DFT results

amorphous InGaZnO_x (In/Ga/Zn molar ratio 2/1/2), O atom (of a hydroxyl; neighbours Ga at 2.04 Å (which has 5 O), Ga at 2.07 Å (5 O), Zn at 2.13 Å (5 O); H at 0.974 Å; 0.97 Å from the defect) at interstitial H (charge +1; as a hydroxyl; nearest metals Ga at 2.3 Å, Zn at 2.4 Å, Ga at 2.5 Å, Ga at 2.9 Å and In at 3.3 Å)
functional: LAK ΔSCF on r2SCAN geometries
remark: a learned potential made the glass; includes a lasting rearrangement of the glass; without the cell's charged background, about 0.2 eV higher per unit of positive charge
O 1s core-level shift (CLS) from the mean O binding energy in the pristine film: 2.07 eV

gas-phase reaction Ga(triaz) → Ga + triaz, triaz: 1,3-diisopropyltriazenido
functional: r2SCAN-D4//PBE0-D3(BJ)
remark: not checked against measurements
BDE_298: 311.9 kJ mol⁻¹

wurtzite GaN with Y on 16.7% of the cation sites, (0001) film at -1% biaxial strain, one quasi-random Ga40Y8N48 cell, uniform polarization reversal through the layered hexagonal structure
functional: DFT (LDA)
P_sp (half the switching charge along c): 127.7 μC/cm2

interstitial hydrogen close to the interface of a HfO2/SiO2 bilayer on (001)-oriented Si0.75Ge0.25 biaxially strained to the Si lattice constant, 0.7 Å into the amorphous SiO2 from interface 4, the lower (001) face of Si0.75Ge0.25 against SiO2, bonded to 1 O at charge +1, bonded to 1 Si at charge -1, Fermi level at the VBM of Si0.75Ge0.25, against H2 molecules
functional: hybrid DFT (HSE06)
remark: one site in one model; not converged with the cell's size; its depth differs with its charge; not checked against measurements
formation energy (q = -1): 0.52 eV

amorphous InGaZnO_x (In/Ga/Zn molar ratio 3/1/2), O atom (bonded to 2 In and 1 Zn at 2.02 to 2.18 Å), sample 4, generated by quenching, no defect introduced
functional: HSE06 on r2SCAN geometries
remark: such values missed their lab check; a learned potential made the glass
¹⁷O quadrupolar coupling constant C_Q: 5.10 MHz

gas-phase dissociative ionization e⁻ + Ga(OEt)3 → Ga(OEt)2⁺ + OEt + 2 e⁻
functional: B2GP-PLYP-D3(BJ)//ωB97X-D3(BJ)
remark: not checked against measurements; a structure keeps a stray imaginary mode
thermochemical threshold E_th(0 K): 10.80 eV

Cl2 on amorphous SiO2 with 4.1 OH/nm², undissociated, 0.69 molecules/nm²
functional: r2SCAN+rVV10
remark: one small patch, and a learned potential made the glass; the surface is metastable, as it has a lower form
E_def(surface): 0.01 eV
adsorbate contribution to the deformation energy: 0.00 eV
interaction energy of adsorbate and substrate frozen in their adsorbed geometries: -0.47 eV
E_ads,nl (nonlocal dispersion part of the adsorption energy): -0.19 eV
change in zero-point energy upon adsorption: 0.02 eV
highest harmonic vibrational frequency of the adsorbate: 525 cm⁻¹

aqueous conversion of [Zr(C2H3O2)(OH)3(H2O)2] (octahedral, singlet, ligand bound by 1 carboxyl O) to [Zr(C2H3O2)(OH)3(H2O)3] (capped octahedral, singlet, ligand bound by 1 carboxyl O), balanced by liquid water; ligand, in any protonation state: acetate
functional: ωB97M-V/SMD//B3LYP-D4 with 12 explicit outer waters and a learned potential's vibrations
remark: not checked against measurements; unsure by about 10 kJ/mol
ΔG°(25 °C): 11.0 kJ mol⁻¹

gaseous Co(EtCp)H⁺, triplet, rearranged, cation of: (ethylcyclopentadienyl)hydridocobalt
functional: ωB97X-D3(BJ)
Hirshfeld partial charge on cobalt: 0.49 e
integrated spin density on the Co atom (Hirshfeld partitioning): 1.94

gaseous GaHEt, name: ethylhydridogallium
functional: CCSD(T)//ωB97X-D3(BJ)
remark: not checked against measurements
vertical ionization potential: 7.27 eV
adiabatic ionization energy: 6.35 eV
vertical electron affinity: 0.71 eV
adiabatic EA: 1.12 eV
anion VDE: 1.43 eV

platinum cluster (n = 2) on a bare ZrN(100) substrate, lowest-lying isomer found, unreacted with the support
functional: RPBE
remark: the same calculation in r2SCAN+rVV10 missed its lab check
energy per atom to break the cluster up completely into isolated adatoms on the surface: 0.02 eV
detachment energy of one atom to an isolated adatom: 0.05 eV
formation energy per atom relative to the bulk metal: 0.43 eV
average energy per atom needed to remove all atoms of the cluster from the surface to vacuum as free atoms: 4.40 eV

amorphous In-Ga-Zn oxide (In:Ga:Zn = 1:3:2), O atom (bonded to 4 Zn; 2.43 Å from the defect) at an O vacancy (charge 0; the missing O was bonded to 1 In, 1 Ga and 2 Zn; nearest metals Ga at 1.5 Å, Zn at 1.5 Å, Zn at 2.3 Å, In at 2.7 Å and Ga at 3.4 Å)
functional: LAK on r2SCAN geometries
remark: such values missed their lab check; a learned potential made the glass
¹⁷O quadrupolar coupling constant C_Q: 2.65 MHz

clean W(110), reaction Mo(NMe2)4 → C8H23MoN4* + H* (by C-H scission; Mo(NMe2)4 = tetrakis(dimethylamido)molybdenum) at a full inhibitor layer of acetylacetone (enol) (bound by Hacac → C5H7O2* + ½ H2; 2.7 per nm²), less one molecule per cell,, lateral cell area 1.48 nm², under 10 Pa of gas
functional: transition-state theory on r2SCAN+rVV10
remark: not checked against measurements; an unconfirmed saddle; with estimated vibrations
Arrhenius activation energy referenced to the adsorbed state at 250 °C: 0.54 eV
log10 of the first-order pre-exponential factor for reaction of the adsorbed species in s⁻¹ at 250 °C: 8.6
log10 k_fwd (k_fwd in s⁻¹, adsorbed reactant) at 250 °C: 3.4
decadic logarithm of the reverse reaction rate constant, k in s⁻¹, at 250 °C: -1.5
decadic logarithm of the reaction probability per incident molecule at 250 °C: -5.4

substitutional C on the Si site at the coherent C54 TiSi2(001)/O-terminated α-quartz SiO2(0001) interface, solute coverage of one atom per 0.59 nm², surface unit cells matched 1:1, relative rotation 0.1°, -2.9% and -3.4% strain on SiO2, a < b < c setting
functional: DFT (r2SCAN)
remark: not checked against measurements; an idealized interface, with no sites tried inside the SiO2; the host has moments that may be an artifact; the conductor would break within itself first; the fracture surfaces are metastable; the bare oxygen-rich face may have a lower form
E_seg^FS, substitutional solute from bulk TiSi2 to the TiSi2 fracture surface (negative = bound): -3.12 eV

amorphous Al2O3 with 7.2 OH per nm², reaction SiPh(OMe)3 → SiPh(OMe)2* + OMe* (SiPh(OMe)3 = trimethoxy(phenyl)silane), 2.22 nm² cell
functional: r2SCAN+rVV10
remark: one patch of a glass that a learned potential made; the slab has a lower form
Si–O separation at the saddle point for the bond that forms: 1.69 angstrom
O–Al separation at the saddle point for the bond that forms: 1.80 angstrom
d_TS(Si–O) of the bond cleaved in the reaction: 2.34 angstrom
lower bound on the magnitude of the imaginary vibrational frequency at the transition state: 54 cm⁻¹

clean p(2×2)-reconstructed Si(100) surface with asymmetric (buckled) dimers after uptake of 10.2 Br atoms/nm², 1.18 nm^2 surface supercell
functional: r2SCAN+rVV10
remark: a rebuilt layer, which a real surface needn't reach
mean atoms-in-molecules (AIM) charge by Bader partitioning for added Br with Si coordination number 1: -0.67 e
d_Br-Si (avg.), added Br bound to 1 Si: 2.227 angstrom

the reaction cyclo[C(CH2CH3)(SiI)CHCHCHCH]* → (EtCp)* + SiI* on Ni/Si-terminated NiSi(111)
functional: rev-vdW-DF2
remark: this method missed its lab check
transition-state energy relative to the adsorbed reactant: 0.73 eV

wurtzite ZnO with 50% Mg on the cation sublattice, stress-free, one Zn24Mg24O48 SQS, homogeneous ferroelectric reversal along the path through the layered-hexagonal nonpolar reference
functional: HSE06 on r2SCAN+rVV10 geometries
calculated energy gap (at the transition state): 3.76 eV

otherwise H-saturated Si(110), reaction CH3* + H* → CH4(g) (recombinative desorption) at two top atoms that surface each other across a trough (Ge-CH3 and Ge-H), periodic surface cell, 1.25 nm²
functional: r2SCAN+rVV10
remark: a state with two lone dangling bonds may have a lower, spin-polarized form
change in zero-point energy on reaction to the separated products: 0.01 eV

wurtzite Al0.83Sc0.17N with 4.17% Y on the cation sublattice, zero stress, one Al38Sc8Y2N48 special quasirandom structure (SQS)
functional: r2SCAN+rVV10
remark: this method missed its lab check
electromechanical coupling coefficient k_t²: 12.3 %

amorphous Si3N4 film surface with NH2 and NH site densities of 4.3 and 4.3 nm⁻², respectively, reaction N-H* + CoCp(CO)2 → N-Co(CO)2* + CpH (CoCp(CO)2 = dicarbonyl(cyclopentadienyl)cobalt), simulation cell cross-section 1.16 nm²
functional: HSE06-D3(BJ)//r2SCAN+rVV10
remark: not checked against measurements; its edge-sharing tetrahedra may be unusually reactive; one patch of a glass that a learned potential made; the slab has a lower form
adsorbed-product state energy with respect to the isolated reactants: 0.27 eV
reaction energy from the separated reactants to the separated products: 0.80 eV
ΔE_des (gaseous product): 0.53 eV

elementary step CH3C(O)2CHC(CH3)O* + * → CH3C(O)2CHC(CH2)O* + H* on Ru(10-15)
functional: rev-vdW-DF2
C-H bond length in the transition state (breaking bond): 1.45 angstrom
abs(ν_imag) at the TS, rigid slab: 869 cm⁻¹
net Bader charge of the adsorbate at the transition state: -1.54 e
ZPE correction to E_a,fwd: -0.13 eV

gas-phase dissociative ionization e⁻ + Ge(vinyl)3 → Ge(vinyl)2⁺ + C2H3 + 2 e⁻
functional: PBE0-D3(BJ)//ωB97X-D3(BJ)
remark: not checked against measurements
thermochemical threshold E_th(0 K): 10.08 eV

clean Cu(111), (cyclopentadienyl)tris(dimethylamido)hafnium adsorbed on a full inhibitor layer of 1,3-dimethylimidazol-2-ylidene (bound by IMe → C5H7N2* + ½ H2; 3.4 per nm²), less one molecule per cell,, lateral cell area 1.48 nm², under 10 Pa of gas
functional: transition-state theory on rev-vdW-DF2//r2SCAN+rVV10
remark: not checked against measurements; with estimated vibrations
lg θ_eq for molecular adsorption at 250 °C, with no reactions considered: -8.7